First-principles data

| Crystal | Symmetry | Functional | Modulus of rigidity (Hill average) [GPa] | E_VRH [GPa] | Elastic stiffness coefficient c11 [GPa] | Elastic stiffness coefficient c12 [GPa] | Elastic stiffness coefficient c13 [GPa] | Elastic stiffness coefficient c33 [GPa] |
|---|---|---|---|---|---|---|---|---|
| trigonal AlIn3NP3 | P3m1, #156 | DFT-r2SCAN | 37.93 | 98.64 | 133.5 | 58.53 | 48.30 | 165.2 |